Simulation summary

At the r²SCAN level, GaCa$_{2}$Ge [No. 11] shows a stiffness matrix element C$_{11}$ of 89.9 GPa, a stiffness matrix element C$_{12}$ of 22.1 GPa, a stiffness matrix element C$_{13}$ of 26.1 GPa, a stiffness matrix element C$_{22}$ of 111 GPa, a stiffness matrix element C$_{23}$ of 22.3 GPa and a stiffness matrix element C$_{33}$ of 84.1 GPa.
At the r2SCAN+rVV10 level, VRhTe$_{4}$ [No. 8] shows a stiffness matrix element C$_{44}$ of 22.0 GPa, a stiffness matrix element C$_{55}$ of 13.4 GPa, a stiffness matrix element C$_{66}$ of 25.4 GPa, a stiffness matrix element C$_{15}$ of -3.5 GPa, a stiffness matrix element C$_{25}$ of -4.3 GPa and a stiffness matrix element C$_{35}$ of -15.7 GPa.
At the r2SCAN+U level, Mg2FeV3O11 [P-1] shows a stiffness matrix element C$_{45}$ of -3.1 GPa, a stiffness matrix element C$_{46}$ of 0.7 GPa and a stiffness matrix element C$_{56}$ of 1.3 GPa.
At the r²SCAN level, Zr2SeS2 [C2/m] shows a stiffness matrix element C$_{11}$ of 149 GPa, a stiffness matrix element C$_{12}$ of 34.4 GPa, a stiffness matrix element C$_{13}$ of 54.6 GPa, a stiffness matrix element C$_{22}$ of 150 GPa, a stiffness matrix element C$_{23}$ of 53.5 GPa and a stiffness matrix element C$_{33}$ of 123 GPa.
At the r2SCAN+rVV10 level, Cs$_{2}$SiP$_{2}$ [No. 72] shows a stiffness matrix element C$_{11}$ of 31.1 GPa, a stiffness matrix element C$_{12}$ of 13.5 GPa, a stiffness matrix element C$_{13}$ of 10.4 GPa, a stiffness matrix element C$_{22}$ of 41.1 GPa, a stiffness matrix element C$_{23}$ of 6.5 GPa and a stiffness matrix element C$_{33}$ of 90.5 GPa.
According to r2SCAN+U, V$_{5}$Ba$_{5}$O$_{14}$ [No. 5] has a stiffness matrix element C$_{11}$ of 178 GPa, a stiffness matrix element C$_{12}$ of 67.9 GPa, a stiffness matrix element C$_{13}$ of 58.6 GPa, a stiffness matrix element C$_{22}$ of 177 GPa, a stiffness matrix element C$_{23}$ of 59.0 GPa and a stiffness matrix element C$_{33}$ of 219 GPa.
At the r2SCAN+rVV10 level, C14H10BrNS [P-1] shows a stiffness matrix element C$_{11}$ of 15.9 GPa, a stiffness matrix element C$_{12}$ of 9.6 GPa, a stiffness matrix element C$_{13}$ of 10.1 GPa, a stiffness matrix element C$_{22}$ of 17.6 GPa, a stiffness matrix element C$_{23}$ of 10.5 GPa and a stiffness matrix element C$_{33}$ of 18.3 GPa.
According to r2SCAN+rVV10, C17H16OS [P-1] has a stiffness matrix element C$_{44}$ of 7.6 GPa, a stiffness matrix element C$_{55}$ of 6.3 GPa, a stiffness matrix element C$_{66}$ of 2.8 GPa, a stiffness matrix element C$_{14}$ of -0.5 GPa, a stiffness matrix element C$_{15}$ of 0.1 GPa and a stiffness matrix element C$_{16}$ of 1.2 GPa.
According to r²SCAN, Ru$_{6}$TaTi$_{5}$ [No. 71] has a stiffness matrix element C$_{11}$ of 390 GPa, a stiffness matrix element C$_{12}$ of 129 GPa, a stiffness matrix element C$_{13}$ of 194 GPa, a stiffness matrix element C$_{22}$ of 457 GPa, a stiffness matrix element C$_{23}$ of 129 GPa and a stiffness matrix element C$_{33}$ of 390 GPa.
At the r2SCAN+U level, Ag$_{2}$FeB$_{2}$O$_{6}$ [No. 2] shows a stiffness matrix element C$_{11}$ of 254 GPa, a stiffness matrix element C$_{12}$ of 97.4 GPa, a stiffness matrix element C$_{13}$ of 104 GPa, a stiffness matrix element C$_{22}$ of 273 GPa, a stiffness matrix element C$_{23}$ of 81.5 GPa and a stiffness matrix element C$_{33}$ of 137 GPa.
At the r²SCAN level, CuCoLa$_{3}$ [No. 2] shows a stiffness matrix element C$_{45}$ of -0.2 GPa, a stiffness matrix element C$_{46}$ of -0.9 GPa and a stiffness matrix element C$_{56}$ of 2.9 GPa.
According to r²SCAN, RuLa$_{2}$BaO$_{7}$ [No. 14] has a stiffness matrix element C$_{46}$ of -1.8 GPa.
According to r²SCAN, tetragonal TmCo₂B₂C [#139] has a stiffness matrix element C$_{11}$ of 313 GPa, a stiffness matrix element C$_{12}$ of 156 GPa, a stiffness matrix element C$_{13}$ of 131 GPa, a stiffness matrix element C$_{33}$ of 283 GPa, a stiffness matrix element C$_{44}$ of 68.8 GPa and a stiffness matrix element C$_{66}$ of 160 GPa.
According to r²SCAN, Ca$_{3}$Ba$_{2}$Si$_{7}$ [No. 189] has a stiffness matrix element C$_{11}$ of 100 GPa, a stiffness matrix element C$_{12}$ of 33.8 GPa, a stiffness matrix element C$_{13}$ of 27.5 GPa, a stiffness matrix element C$_{33}$ of 116 GPa and a stiffness matrix element C$_{44}$ of 39.8 GPa.
According to r²SCAN, Y$_{8}$C$_{3}$O$_{2}$ [No. 12] has a stiffness matrix element C$_{11}$ of 172 GPa, a stiffness matrix element C$_{12}$ of 47.3 GPa, a stiffness matrix element C$_{13}$ of 36.4 GPa, a stiffness matrix element C$_{22}$ of 170 GPa, a stiffness matrix element C$_{23}$ of 36.2 GPa and a stiffness matrix element C$_{33}$ of 183 GPa.
According to r²SCAN, MoTi$_{2}$Si$_{6}$ [No. 21] has a stiffness matrix element C$_{44}$ of 128 GPa, a stiffness matrix element C$_{55}$ of 127 GPa and a stiffness matrix element C$_{66}$ of 159 GPa.
According to r²SCAN, RhY$_{3}$C$_{4}$ [No. 71] has a stiffness matrix element C$_{11}$ of 237 GPa, a stiffness matrix element C$_{12}$ of 140 GPa, a stiffness matrix element C$_{13}$ of 84.0 GPa, a stiffness matrix element C$_{22}$ of 247 GPa, a stiffness matrix element C$_{23}$ of 95.3 GPa and a stiffness matrix element C$_{33}$ of 277 GPa.
According to r2SCAN+U, MnZn$_{3}$O$_{4}$ [No. 31] has a stiffness matrix element C$_{44}$ of 33.7 GPa, a stiffness matrix element C$_{55}$ of 33.8 GPa and a stiffness matrix element C$_{66}$ of 34.7 GPa.
At the r²SCAN level, Zn$_{4}$IrNi$_{3}$ [No. 47] shows a stiffness matrix element C$_{11}$ of 221 GPa, a stiffness matrix element C$_{12}$ of 169 GPa, a stiffness matrix element C$_{13}$ of 167 GPa, a stiffness matrix element C$_{22}$ of 307 GPa, a stiffness matrix element C$_{23}$ of 80.9 GPa and a stiffness matrix element C$_{33}$ of 298 GPa.
According to r²SCAN, Ti8GeSb2 [C2/m] has a stiffness matrix element C$_{11}$ of 214 GPa, a stiffness matrix element C$_{12}$ of 68.1 GPa, a stiffness matrix element C$_{13}$ of 63.6 GPa, a stiffness matrix element C$_{22}$ of 214 GPa, a stiffness matrix element C$_{23}$ of 91.4 GPa and a stiffness matrix element C$_{33}$ of 187 GPa.
According to r²SCAN, Zn$_{3}$Ir$_{2}$Ba [No. 63] has a stiffness matrix element C$_{44}$ of 56.8 GPa, a stiffness matrix element C$_{55}$ of 28.0 GPa and a stiffness matrix element C$_{66}$ of 5.6 GPa.
At the r2SCAN+rVV10 level, CuGeSe$_{3}$ [No. 12] shows a stiffness matrix element C$_{44}$ of 19.9 GPa, a stiffness matrix element C$_{55}$ of 14.7 GPa, a stiffness matrix element C$_{66}$ of 14.9 GPa, a stiffness matrix element C$_{15}$ of 0.7 GPa, a stiffness matrix element C$_{25}$ of 6.0 GPa and a stiffness matrix element C$_{35}$ of 1.6 GPa.
According to r²SCAN, Mg3Ag4Zn2 [C2/m] has a stiffness matrix element C$_{46}$ of 22.9 GPa.
According to r2SCAN+rVV10, YLa$_{3}$P$_{4}$ [No. 13] has a stiffness matrix element C$_{46}$ of 18.1 GPa.